PET-OMat-S (machine-learned potential) run on H6 La1 Nd1 [#166] finished: B0 = 79 GPa
MACE-MPA-0 (machine-learned potential) run on Ba2 O6 Ru1 Ta1 [#123] finished: B0 = 156 GPa
DFT-PBEsol run on In1 N3 Sc2 [#71] finished: B0 = 200 GPa
SevenNet-0 (machine-learned potential) run on Cu1 In5 Ni4 [#83] finished: B0 = 122 GPa
DFT-PBE run on As1 Ba1 Bi1 Mn1 [#139] finished: B0 = 41 GPa
SevenNet-0 (machine-learned potential) run on Al1 O6 Ru1 Sc2 [#146] finished: B0 = 187 GPa
CHGNet 0.3.0 (machine-learned potential) run on Al [#225] finished: B0 = 51 GPa; vs experiment: bulk modulus = 76 GPa (fcc)
PET-MAD-S 1.6 (machine-learned potential) run on Mo1 Nb1 Si4 [#38] (remark: doubtful: it relaxed to a cell whose proportions differ from the given one's by over 8%) finished: B0 = 168 GPa